DFT results

aluminum tetraoxycarbide(110) (Cmc2$_1$, orthorhombic), 9.6 Å thick layer
functional: optB88-vdW
ionization potential: 4.32 eV

N$_3$WY(010) (Ama2, orthorhombic), 21.7 Å thick layer
functional: HSE06
theoretical minimum direct band gap: 2.673 eV

Mo2SSeTe2, 2D sheet
functional: N12-SX
remark: doubtful
conduction band minimum below the vacuum level: 3.50 eV

ZrPdSi (P31m), Al substituting for Si (next to 6 Pd and 3 Zr), 1 in 9
functional: HSEsol
near-Fermi-level density of states (DOS, window half-width ≈ 0.4 eV): 0.362 states/eV per atom

Al$_3$Pt$_4$Sc(11-20) (R-3m, rhombohedral), 10.7 Å thick layer
functional: HSE06
near-Fermi-level density of states (DOS, window half-width ≈ 0.2 eV): 0.290 states/eV per atom

Ba$_2$Na$_2$O$_2$S$_4$U (P-1, triclinic), $\mathrm{P_{O}}$ center, 1 in every 6 substituted
functional: r2SCAN
remark: doubtful
theoretical largest energy gap near the Fermi level: 0.378 eV

Ir$_5$Pt(010) (Cmmm, orthorhombic), 17.3 Å thick layer
functional: HSEsol
remark: doubtful: it includes the strain energy of another functional's geometry
surface formation energy: 3.94 J m⁻²

BaO$_{12}$Ru$_2$SrTe$_2$ (C2, monoclinic)
functional: mBEEF
maximum spin magnetic moment on a single atom: 1.516 μB